Calculated properties

PBE run on Al2GaIn3N6 (Cm) (remark: doubtful: it includes the strain energy of another functional's geometry) finished: ΔE_mix vs. Cm InGaN2 and Cm InAlN2 = -6.343 meV/atom
SevenNet-l3i5 (machine-learned potential) run on RuCuAl4 (R-3m) finished: volume = 16.9 A^3/atom
r²SCAN run on MgO5Zn4 (C2/m), substitutional nickel impurity at the zinc site (site 1 of 2), 1 out of 12 finished: total magnetic moment per cell = 2 μB, largest single-site spin moment (m_max) = 1.637 μB
BLYP run on HfNi2Si2 (I4/mmm), substitutional gallium impurity at the silicon site, 25% Ga doping, -1.6% biaxial strain in the (001) plane finished: density of electronic states g(E) within roughly 0.4 eV on either side of the Fermi level = 0.624 states/eV per atom